Calculated properties

compound & symmetry & system & method & result & expt. \\
\hline
Pt-Ni-Al compound PtNi$_5$Al$_2$ & No. 166 & pressure: 6 GPa & MACE-MPA-0 (machine-learned potential) & volume 12 Å³ per atom & - \\
4H-Si & P63/mmc & - & GW (G0W0@PBE) & calculated smallest direct gap 1.864 eV & Si (phase not stated): smallest direct gap = 3.4 eV (4.2 K, at the Γ point) \\